La2Ag4ZnIn3 (Amm2), +4.5% shear strain between [100] and [010] by DFT-r2SCAN → frequency of the lowest Γ-point optical mode (negative values denote imaginary frequencies) 20.85 1/cm
CsRbK2S2 (P4mm) by DFT-r2SCAN → cell volume per atom 34.9 Å3/atom